DFT results

Rh$_{6}$ZnAs$_{4}$ in P$\bar{6}$m2 by r2SCAN → colour parameter L* 75, CIELAB red-green coordinate a* 2, b* -3, chroma (C*$_{ab}$) 4
AuSn2GeTe4 in P2/m by r2SCAN+rVV10 → width of the energy range where the principal components of Re ε differ in sign 0.00 eV, average interband contribution to Im(ε) in the 800–2500 nm range 61
Ti$_{2}$Cu$_{2}$Ga$_{3}$ in Cmcm by r2SCAN → mean atoms-in-molecules (AIM) basin volume for Ti 11.3 Å^3, mean atoms-in-molecules (AIM) basin volume for Cu 13.8 Å^3, mean atoms-in-molecules (AIM) basin volume for Ga 16.9 Å^3
GdVF$_{6}$ in Fm$\bar{3}$m by HSE06 → theoretical E$_{g}$ 3.56 eV
MgTiCoIr in F$\bar{4}$3m by r2SCAN → n(Ti 3d) per atom summed over filled states 2.9, DOS-weighted average of E − E$_{F}$ over occupied Ti 3d states -2.30 eV, n(Co 3d) per atom summed over filled states 8.0, DOS-weighted average of E − E$_{F}$ over occupied Co 3d states -1.65 eV, n(Ir 5d) per atom summed over filled states 8.3, DOS-weighted average of E − E$_{F}$ over occupied Ir 5d states -3.05 eV
Tm$_{2}$Zn$_{17}$ in R$\bar{3}$m by r2SCAN → mean atoms-in-molecules (AIM) basin volume for Tm 16.6 Å^3, mean atoms-in-molecules (AIM) basin volume for Zn 15.1 Å^3
Sc$_{3}$NiAl$_{2}$ in P4/mmm by r2SCAN → free-carrier plasma energy without interband screening 3.52 eV, lowest bare plasma energy over all polarisations 2.94 eV, ħω of the lowest plasmon 14.39 eV, solar absorptivity of the opaque material 45 %, fraction of daylight transmitted by a 10-nm-thick film 23 %, width of the energy range where the principal components of Re ε differ in sign 0.00 eV
WMo$_{2}$Ga$_{8}$ in C2/m by r2SCAN → shortest Mo–Ga bond length 2.54 Å, shortest Ga–Ga distance 2.62 Å, shortest W–Ga bond length 2.62 Å
MoCo$_{2}$Rh in Amm2 by r2SCAN → Mo-4d N(E$_{F}$) per eV per Mo atom 0.49, Co-3d N(E$_{F}$) per eV per Co atom 0.62, Rh-4d N(E$_{F}$) per eV per Rh atom 0.36
Ti$_{6}$Sb$_{2}$S in P$\bar{6}$2m by r2SCAN → average Bader charge of Ti 0.91 e, average Bader charge of Sb -1.71 e, average Bader charge of S -2.06 e
Ti$_{5}$Ru$_{4}$Au in P4/mmm by r2SCAN → ħω_p 3.66 eV, RMS Fermi velocity 4.08 ×10⁵ m/s, ρ$_{0}$ × λ 16.4 ×10⁻¹⁶ Ω m², ω$_{p}$,min 2.57 eV, max. plasma freq. 4.10 eV, ρλ along the most favorable axis 13.3 ×10⁻¹⁶ Ω m²
TaNi$_{2}$B$_{4}$ in Immm by r2SCAN → theoretical band gap in the presence of spin-orbit coupling 0.00 eV
NbCuGa in Amm2 by r2SCAN → reflectance at 450 nm 46 %, reflectance at 550 nm 55 %, reflectance at 633 nm 58 %, reflectance at 650 nm 59 %
Y$_{4}$ZrCo$_{5}$ in P4/mmm by r2SCAN → shortest Zr–Co bond length 2.76 Å, shortest Y–Co bond length 2.89 Å
YCu$_{2}$Zn$_{5}$ in Immm by r2SCAN → C44 15.7 GPa, C55 51.4 GPa, C66 51.4 GPa
Na$_{2}$Co(HPO$_{3}$)$_{2}$ in P2$_{1}$2$_{1}$2$_{1}$ by r2SCAN+U shifted to the HSE06 gap → refractive index n$_{a}$ at 589 nm 1.63, refractive index for 589 nm light polarised parallel to the b-axis 1.63, n$_{c}$(589 nm) 1.62